According to r2SCAN+D3(BJ)+SOC, ordered In0.5Ga0.5As0.75Sb0.25 (P3m1) (+1.6% uniaxial strain along [1-100], other dimensions held) has a total energy per atom referenced to zero strain of 2.120 meV per atom and an axial stress under uniaxial loading (tensile positive) of 1.560 GPa. At the MS-PBEl level, ScGaZnO4 (R3m) (-0.75% biaxial strain in the (0001) plane) shows a total energy per atom referenced to zero strain of 0.699 meV per atom and a mean in-plane stress σ∥ (positive = tensile) of -1.911 GPa. According to PBEsol, MgZn4S3Te2 (Imm2) (+1% uniaxial strain along [100]) has a total energy per atom referenced to zero strain of 0.529 meV per atom and an axial stress under uniaxial loading (tensile positive) of 0.727 GPa. At the PBEsol level, Hf2CrN3 (Immm) (-1.5% biaxial strain in the (001) plane) (remark: doubtful: two programs disagree under PBEsol) shows a total energy per atom referenced to zero strain of 7.745 meV per atom.